Simulation summary

When the reaction O-SiH(OH)2* + H2O → O-Si(OH)3* + H2 (co-reactant's ligand exchange; following O-H* + SiH(NMe2)3 → O-SiH(NMe2)2* + HNMe2 and then O-SiH(NMe2)2* + H2O → O-SiH(NMe2)(OH)* + HNMe2 and then O-SiH(NMe2)(OH)* + H2O → O-SiH(OH)2* + HNMe2; the grafted Si is bonded to one O of the surface) on α-cristobalite SiO2(101) with a single-silanol density of 4.9 nm⁻² (calculated in a cell of 1.63 square nanometers) is calculated with r2SCAN+rVV10, the lower bound on the transition state's imaginary frequency is 930 cm-1.